DFT results

Q: What does GGA-PBEsol give for a free-standing 1.27 nm diameter [2-1-10] nanowire of Co in P63/mmc (30 atoms per repeat)?
A: The average relaxation-induced bond strain with respect to the ideal as-cut geometry is -1.0 % and the maximum internuclear distance across the wire is 11.9 angstrom.

Q: What does HISS give for Sn_Ga-H complex near the a-HfO2/a-InGa3Zn2O8 interface (1.4 Å into the amorphous InGa3Zn2O8 from interface 1) (remark: one site in one model; one charge is only metastable; the passivant doesn't stay bonded at the defect; includes a wider rearrangement of the stack; the same calculation in HSE06 missed its lab check)?
A: The (+2/+1) charge transition level above the a-InGa3Zn2O8 VBM is 5.25 eV.

Q: What does GGA-PBEsol give for the CsCl-type NiAl(110) / Si-terminated fluorite CoSi2(111) junction (listed from the bottom up, strained by up to 2.8%, each crystal's close-packed rows turned from the last one's by 9°) (remark: the same calculation in r2SCAN missed its lab check; an idealized interface)?
A: The adhesion work Wa of CoSi2 on underlying NiAl is 2.68 J/m2.

Q: What does HSE06 (relaxed in HSE06) give for N on O's site in amorphous Ga-Zn oxide (Ga:Zn = 5:1) (at an O site originally bonded to Ga at 1.81 Å, Ga at 1.87 Å, Ga at 1.96 Å) (remark: a learned potential made the glass; not checked against measurements, and a related check on crystals missed; one site in one model)?
A: The (0/+1) thermodynamic transition level below the conduction band edge is 1.65 eV, the (-1/0) thermodynamic transition level below the conduction band edge is 1.67 eV, the (-1/+1) thermodynamic transition level above the valence band edge is 1.68 eV, the (0/+1) thermodynamic transition level above the valence band edge is 1.70 eV and the (-1/0) thermodynamic transition level above the valence band edge is 1.67 eV.

Task: estimate the HSE06-D3//r²SCAN+rVV10 result for tBuNH2 adsorbed on bare Si(100), with buckled dimers (p(2×2)) (coverage 0.85 per nm², intact) (remark: the same calculation in r2SCAN+rVV10 missed its lab check).
Answer: adsorption energy E_ads (negative = exothermic) -2.00 eV

Q: What does HSE06 (relaxed in HSE06) give for H interstitial in amorphous In-Ga-Zn-O (In:Ga:Zn = 5:1:6) (162-atom sample no. 5, Fermi level at the conduction band minimum, against ½H2) (remark: a learned potential made the glass; the activation energy is too high, to judge by measurements)?
A: The E_form,min + E_mig (long-range), charge +1 is 0.02 eV.

Q: What does r²SCAN-D4//ωB97X-D3(BJ) give for the dissociative (e,2e) reaction of gas-phase TaI3 leading to neutral TaI2 and the I⁺ ion (remark: not checked against measurements; includes a large, rough spin-orbit shift; a ground state's spin is unsure)?
A: The thermochemical threshold at 0 K is 13.81 eV.

Q: What does HSE06 + transition-state theory with r²SCAN prefactors give for amorphous InGaZnO4 with an O vacancy, quenched at a rate of 3 K/ps (168-atom sample no. 5) (remark: a learned potential made the glass; not checked against measurements)?
A: The Arrhenius activation energy of the defect diffusivity (q = +2, 100–400 °C) is 1.67 eV and the Arrhenius pre-exponential of the diffusivity as log10(D0 in cm²/s), q = +2, T = 100–400 °C is -0.9.

Q: What does r²SCAN-D4//ωB97X-D3(BJ) give for the gas-phase reaction MoOF4 + Si(NH2)(OSiH3)3 → MoO(NHSi(OSiH3)3)F3 + HF (second reactant: a molecular model of an amino group on oxide; surface modeled: silicon oxynitride) (remark: not checked against measurements; the saddle lies below the separated products)?
A: The enthalpy barrier at 298 K with respect to the free reactants on the singlet potential energy surface is 18.2 kJ/mol.

Task: estimate the HSE result for Fe in an interstitial position in zinc-blende SiGe (an ordered alloy, charge 0, spin 1, about Td symmetry, nucleus: Fe with 4 Si at 2.41 to 2.42 Å and 6 Ge at 2.80 to 2.81 Å, part of the defect and with the most spin).
Answer: net spin within the atom's Voronoi cell 2.326 electrons, s-orbital spin population in the atom's PAW sphere 0.011 electrons, atomic p spin population ρp (PAW sphere) 0.009 electrons and d-orbital spin population in the atom's PAW sphere 2.300 electrons

Task: estimate the r²SCAN on r²SCAN+rVV10 geometries result for a C atom (bonded to 2 H, C and Al; C-C 1.54 Å, C-Al 1.98 Å) of intact adsorbed AlEt3 on hydroxylated m-HfO2(-111) with terminal and bridging OH coverages of 2.3 and 2.3 nm⁻² (coverage 0.76 per nm²) (remark: a bond of the surface opens).
Answer: Bader atomic charge q(C) in the electronic ground state -0.61 e, Bader charge of C with the core hole (hole charge included) -1.29 e and ΔN_Bader of the adsorbate (core-hole state minus ground state, overestimates charge transfer) 0.12

Task: estimate the ωB97M-V//ωB97X-D3(BJ) result for gaseous BMe2(NCO) (name: (isocyanato)dimethylborane) (remark: not checked against measurements).
Answer: vertical IE 10.40 eV and adiabatic ionization potential 9.91 eV

Q: What does ωB97M-V/C-PCM//B3LYP-D4 give for the aqueous cleavage of the Sn-O bond of Sn(OH)3-OSn(OH)2CH3 (a cluster model of a tin-oxo resist) by HCl (3 further explicit waters, etchant at 1 mol/L, its parts already together, a path on which the metal first binds the new group) (remark: this method missed its lab check; includes the metal's uptake of water; the metal may hold too few waters; forms with a further bridge, which can be much lower, were left out)?
A: The Gibbs free energy of association of the separated reactants into the reactant complex at 25 °C is -55.5 kJ/mol, the ΔG of TS1 for Sn-Cl bond formation at 25 °C with respect to the separate reactants is -40.3 kJ/mol, the ΔG(INT) relative to isolated reactants (bond unbroken, new metal-bound group other than H₂O, T = 25 °C) is -102.4 kJ/mol, the Gibbs free energy of TS2 (Sn–O bond cleavage) relative to the separated reactants at 25 °C is -72.4 kJ/mol and the free energy of the product complex with respect to the isolated reactants at 25 °C is -94.2 kJ/mol.

Q: What does r²SCAN+rVV10 give for Ca and Hf co-doped wurtzite Al0.75Sc0.25N (2.08% and 2.08% of cation sites, respectively) (stress-free, one quasi-random Al34Sc12HfCaN48 cell) (remark: this method missed its lab check)?
A: The ε∞ perpendicular to c is 4.88 and the electronic contribution-only relative permittivity ε∞,33, 3 ∥ c is 5.09.

Task: estimate the PBE0-D3(BJ)//ωB97X-D3(BJ) result for the gas-phase ion-pair formation e⁻ + ZrCp2Cl2 → ZrCpCl2⁺ + Cp⁻ + e⁻ (remark: not checked against measurements).
Answer: thermochemical threshold at 0 K 8.80 eV

Task: estimate the r²SCAN result for cubic titanium(III) nitride in Fm-3m (in tension along [100], other stresses relaxed).
Answer: min. phonon freq. (7.5% tensile strain, small-supercell q-points, excl. Γ acoustic modes, imaginary if < 0) 0.46 THz

Task: estimate the r²SCAN-D4//ωB97X-D3(BJ) result for the gas-phase dissociation NiCl2(cod) → NiCl2 + cod (cod: 1,5-cyclooctadiene) (remark: not checked against measurements).
Answer: BDE(0 K) 1.34 eV

Task: estimate the r²SCAN+rVV10 result for atomic N adsorbed on a free monolayer of WS2 (coverage 0.72 per nm²) (remark: not checked against measurements; at best metastable, as a reacted form is lower in r2SCAN+rVV10).
Answer: adsorption energy E_ads (negative = exothermic) -0.99 eV and Ead referenced to 0.5 N2 3.80 eV

Task: estimate the harmonic transition-state theory on r²SCAN+rVV10//rev-vdW-DF2 result for CH3NC(ads) → CH2NC(ads) + H(ads) on the Ru(0001) surface (remark: the same calculation in rev-vdW-DF2 missed its lab check on barriers).
Answer: 200 °C forward rate constant, log10(k/s⁻¹) 6.1, 300 °C forward rate constant, log10(k/s⁻¹) 7.2, 400 °C forward rate constant, log10(k/s⁻¹) 8.0 and log10(k_rev/s⁻¹) at 300 °C, per site at unit coverages 6.5

Task: estimate the RPBE on rescaled PBEsol geometries result for the A-type step on the (111) surface of cobalt disilicide (fluorite structure, unreconstructed, terrace ending in a whole Si-Co-Si layer, one layer high, from the vicinal (112) surface with terraces 8.7 Å wide, second lowest-energy edge termination in PBEsol at midway chemical potentials, whose least coordinated atom is Si with 5 neighbours, stoichiometric) (remark: the same calculation in r2SCAN+rVV10 missed its lab check).
Answer: step energy per repeat unit along the edge 1003 meV and formation energy per unit length of step edge 263.3 meV/Å

Q: What does ωB97X-D3(BJ) give for the gas-phase abstraction MoH2Cp2 + NH2 → MoHCp2 + NH3?
A: The ΔSr(T = 298 K, P = 1 bar) is 8.2 J/(mol K) and the ΔZPE of reaction is 14.4 kJ/mol.

Task: estimate the ωB97M-V//ωB97X-D3(BJ) result for the gas-phase DI channel e⁻ + BH2Br → 2e⁻ + BH2⁺ + Br (remark: not checked against measurements).
Answer: thermochemical threshold at 0 K 12.70 eV

Task: estimate the PBEsol on r²SCAN+rVV10 geometries result for RP Sr4Ti3O10 ((001) film at +3% biaxial strain, space group Aea2, the ideal Ruddlesden-Popper cell's axes a ≤ b) (remark: not checked against measurements; the Ruddlesden-Popper cell can't hold tilts that may lower it).
Answer: average oxygen Born charge along a -2.78 e, average Born dynamical charge of O along b -2.78 e and average c-axis Born charge of oxygen -2.89 e

Q: What does transition-state theory on r²SCAN+rVV10 give for the reaction Ru(tmm)(CO)3 → Ru(tmm)(CO)2* + CO (Ru(tmm)(CO)3 = tricarbonyl(trimethylenemethane)ruthenium) at a full inhibitor layer of bis(dimethylamino)dimethylsilane (bound by SiMe2(NMe2)2 + H* → SiC4H12N* + C2H7N; 1.9 per nm²) on amorphous-like RuO2 layer on Ru(0001) with 3.8 surface OH per nm² (modelling Ru's native oxide) (1.57 nm² cell, gas at 10 Pa) (remark: not checked against measurements; a spectator ligand has slipped on or left its metal; from a constrained structure, not a true saddle; one patch of a glass that a learned potential made; the constraint may raise the top; the true top may be higher; with estimated vibrations)?
A: The log10 of the site-normalised net rate (s⁻¹) at 150 °C, parallel reactions not considered is -24.4, the log10 of the site-normalised net rate (s⁻¹) at 250 °C, parallel reactions not considered is -19.9 and the log10 of the site-normalised net rate (s⁻¹) at 350 °C, parallel reactions not considered is -16.9.